First-principles data

Crystal & Symmetry & System & Functional & Remark & Result \\
\hline
ordered Hf$_{0.5}$Zr$_{0.5}$O$_{2}$ & Pc, monoclinic & tantalum atom occupying a hafnium lattice site neighboring an interstitial hydrogen atom, atomically ordered alloy, global-minimum geometry for each charge state q & HSE06 & not checked against measurements & change in formation energy at a hydrostatic volume change of -1.5% (charge -2, Fermi level at the valence band top) 83 meV; change in formation energy at a hydrostatic volume change of +1.5% (charge -2, Fermi level at the valence band top) -78 meV; change in formation energy at -2% biaxial strain in the (001) plane (charge -2, Fermi level at the valence band top) -36 meV; change in formation energy at +2% biaxial strain in the (001) plane (charge -2, Fermi level at the valence band top) -74 meV; change in formation energy at -1% strain under uniaxial stress along [100] (charge -2, Fermi level at the valence band top) -51 meV; change in formation energy at +1% strain under uniaxial stress along [100] (charge -2, Fermi level at the valence band top) 36 meV \\
ZnTe & F-43m & Al on Zn's site next to P on Te's site, in its lowest form at each charge & HSE06 & not checked against measurements & change in formation energy at a hydrostatic volume change of -1.5% (charge 0) -87 meV; change in formation energy at a hydrostatic volume change of +1.5% (charge 0) 84 meV; change in formation energy at -2% biaxial strain in the (001) plane in the most favourable orientation (charge 0) -106 meV; change in formation energy at +2% biaxial strain in the (001) plane in the most favourable orientation (charge 0) 105 meV; change in formation energy at -1% strain under uniaxial stress along [110] in the most favourable orientation (charge 0) -28 meV; change in formation energy at +1% strain under uniaxial stress along [110] in the most favourable orientation (charge 0) 24 meV \\
wurtzite AlN & P6$_{3}$mc, hexagonal & hafnium atom occupying an aluminum lattice site neighboring a zinc atom occupying an aluminum lattice site, lowest-energy configuration for each charge state & HSE06 & not checked against measurements & change in formation energy at a hydrostatic volume change of -1.5% (charge -1, Fermi level at the valence band top) 265 meV; change in formation energy at a hydrostatic volume change of +1.5% (charge -1, Fermi level at the valence band top) -261 meV; change in formation energy at -2% biaxial strain in the (001) plane (charge -1, Fermi level at the valence band top) 754 meV; change in formation energy at +2% biaxial strain in the (001) plane (charge -1, Fermi level at the valence band top) -800 meV; change in formation energy at -1% strain under uniaxial stress along [100] in the most favourable orientation (charge -1, Fermi level at the valence band top) 138 meV; change in formation energy at +1% strain under uniaxial stress along [100] in the most favourable orientation (charge -1, Fermi level at the valence band top) -146 meV \\
zinc-blende GaP & F-43m & Mg on Ga's site next to O on P's site, in its lowest form at each charge & HSE06 & not checked against measurements & change in formation energy at a hydrostatic volume change of -1.5% (charge -2, Fermi level at the valence band top) -78 meV; change in formation energy at a hydrostatic volume change of +1.5% (charge -2, Fermi level at the valence band top) 66 meV; change in formation energy at -2% biaxial strain in the (001) plane in the most favourable orientation (charge -2, Fermi level at the valence band top) -489 meV; change in formation energy at +2% biaxial strain in the (001) plane in the most favourable orientation (charge -2, Fermi level at the valence band top) -280 meV; change in formation energy at -1% strain under uniaxial stress along [110] in the most favourable orientation (charge -2, Fermi level at the valence band top) -213 meV; change in formation energy at +1% strain under uniaxial stress along [110] in the most favourable orientation (charge -2, Fermi level at the valence band top) -116 meV \\
sinoite (N$_{2}$OSi$_{2}$) & - & nitrogen-on-oxygen antisite defect neighboring an interstitial hydrogen atom, lowest-energy configuration for each charge state & HSE06 & the pair may not be bound; not checked against measurements & change in formation energy at a hydrostatic volume change of -1.5% (charge -2, Fermi level at the valence band top) 151 meV; change in formation energy at a hydrostatic volume change of +1.5% (charge -2, Fermi level at the valence band top) -138 meV; change in formation energy at -2% biaxial strain in the (001) plane (charge -2, Fermi level at the valence band top) 488 meV; change in formation energy at +2% biaxial strain in the (001) plane (charge -2, Fermi level at the valence band top) -413 meV; change in formation energy at -1% strain under uniaxial stress along [100] (charge -2, Fermi level at the valence band top) 172 meV; change in formation energy at +1% strain under uniaxial stress along [100] (charge -2, Fermi level at the valence band top) -179 meV \\
monoclinic Ga$_{2}$O$_{3}$ & - & calcium atom occupying a gallium lattice site neighboring a zirconium atom occupying a gallium lattice site, lowest-energy configuration for each charge state & HSE06 & the supercell may bias an open shell's anisotropy; not checked against measurements & change in formation energy at a hydrostatic volume change of -1.5% (charge +1, Fermi level at the valence band top) 355 meV; change in formation energy at a hydrostatic volume change of +1.5% (charge +1, Fermi level at the valence band top) -368 meV; change in formation energy at +2% biaxial strain in the (001) plane (charge +1, Fermi level at the valence band top) -617 meV; change in formation energy at -1% strain under uniaxial stress along [100] (charge +1, Fermi level at the valence band top) 76 meV; change in formation energy at +1% strain under uniaxial stress along [100] (charge +1, Fermi level at the valence band top) -73 meV \\
diamond cubic Si & Fd-3m, cubic & substitutional boron atom neighboring a substitutional selenium atom, lowest-energy configuration for each charge state & HSE06 & - & change in formation energy at a hydrostatic volume change of -1.5% (charge +1, Fermi level at the valence band top) -108 meV; change in formation energy at a hydrostatic volume change of +1.5% (charge +1, Fermi level at the valence band top) 97 meV; change in formation energy at -2% biaxial strain in the (001) plane in the most favourable orientation (charge +1, Fermi level at the valence band top) -96 meV; change in formation energy at +2% biaxial strain in the (001) plane in the most favourable orientation (charge +1, Fermi level at the valence band top) 312 meV; change in formation energy at -1% strain under uniaxial stress along [110] in the most favourable orientation (charge +1, Fermi level at the valence band top) 22 meV; change in formation energy at +1% strain under uniaxial stress along [110] in the most favourable orientation (charge +1, Fermi level at the valence band top) 64 meV \\
wurtzite GaN & P6$_{3}$mc, hexagonal & fluorine atom occupying a nitrogen lattice site neighboring a zinc atom occupying a gallium lattice site, lowest-energy configuration for each charge state & HSE06 & not checked against measurements & change in formation energy at a hydrostatic volume change of -1.5% (charge +1, Fermi level at the valence band top) 122 meV; change in formation energy at a hydrostatic volume change of +1.5% (charge +1, Fermi level at the valence band top) -123 meV; change in formation energy at -2% biaxial strain in the (001) plane (charge +1, Fermi level at the valence band top) 300 meV; change in formation energy at +2% biaxial strain in the (001) plane (charge +1, Fermi level at the valence band top) -206 meV; change in formation energy at -1% strain under uniaxial stress along [100] in the most favourable orientation (charge +1, Fermi level at the valence band top) 89 meV; change in formation energy at +1% strain under uniaxial stress along [100] in the most favourable orientation (charge +1, Fermi level at the valence band top) -22 meV \\
diamond-cubic Ge & Fd-3m, cubic & substitutional rhodium atom, lowest-energy configuration for each charge state & HSE06 & the spin is unsure & change in formation energy at a hydrostatic volume change of -1.5% (charge -1, Fermi level at the valence band top) -38 meV; change in formation energy at a hydrostatic volume change of +1.5% (charge -1, Fermi level at the valence band top) 34 meV; change in formation energy at -2% biaxial strain in the (001) plane in the most favourable orientation (charge -1, Fermi level at the valence band top) -382 meV; change in formation energy at +2% biaxial strain in the (001) plane in the most favourable orientation (charge -1, Fermi level at the valence band top) -271 meV; change in formation energy at -1% strain under uniaxial stress along [110] in the most favourable orientation (charge -1, Fermi level at the valence band top) -136 meV; change in formation energy at +1% strain under uniaxial stress along [110] in the most favourable orientation (charge -1, Fermi level at the valence band top) -148 meV \\
bixbyite O$_{3}$Y$_{2}$ & - & vanadium atom occupying an yttrium lattice site, lowest-energy configuration for each charge state & HSE06 & the supercell may bias an open shell's anisotropy; not checked against measurements & change in formation energy at a hydrostatic volume change of -1.5% (charge -1, Fermi level at the valence band top) -70 meV; change in formation energy at a hydrostatic volume change of +1.5% (charge -1, Fermi level at the valence band top) 63 meV; change in formation energy at -2% biaxial strain in the (001) plane in the most favourable orientation (charge -1, Fermi level at the valence band top) -144 meV; change in formation energy at +2% biaxial strain in the (001) plane in the most favourable orientation (charge -1, Fermi level at the valence band top) 16 meV; change in formation energy at -1% strain under uniaxial stress along [110] in the most favourable orientation (charge -1, Fermi level at the valence band top) -38 meV; change in formation energy at +1% strain under uniaxial stress along [110] in the most favourable orientation (charge -1, Fermi level at the valence band top) -4 meV \\
monoclinic ZrO2 & P21/c & F on O's site next to Y on Zr's site, in its lowest form at each charge & HSE06 & the supercell may bias an open shell's anisotropy; unreliable, as a carrier is only weakly bound; not checked against measurements & change in formation energy at a hydrostatic volume change of -1.5% (charge -1, Fermi level at the valence band top) 162 meV; change in formation energy at a hydrostatic volume change of +1.5% (charge -1, Fermi level at the valence band top) -145 meV; change in formation energy at -2% biaxial strain in the (001) plane (charge -1, Fermi level at the valence band top) 330 meV; change in formation energy at +2% biaxial strain in the (001) plane (charge -1, Fermi level at the valence band top) -287 meV; change in formation energy at -1% strain under uniaxial stress along [100] (charge -1, Fermi level at the valence band top) 91 meV; change in formation energy at +1% strain under uniaxial stress along [100] (charge -1, Fermi level at the valence band top) -92 meV \\
zincite (OZn) & - & sodium atom occupying a zinc lattice site neighboring a sodium atom occupying a zinc lattice site, lowest-energy configuration for each charge state & HSE06 & the pair may not be bound; not checked against measurements & change in formation energy at a hydrostatic volume change of -1.5% (charge -2, Fermi level at the valence band top) 138 meV; change in formation energy at a hydrostatic volume change of +1.5% (charge -2, Fermi level at the valence band top) -144 meV; change in formation energy at -2% biaxial strain in the (001) plane (charge -2, Fermi level at the valence band top) 198 meV; change in formation energy at +2% biaxial strain in the (001) plane (charge -2, Fermi level at the valence band top) -276 meV; change in formation energy at -1% strain under uniaxial stress along [100] in the most favourable orientation (charge -2, Fermi level at the valence band top) -4 meV; change in formation energy at +1% strain under uniaxial stress along [100] in the most favourable orientation (charge -2, Fermi level at the valence band top) -70 meV \\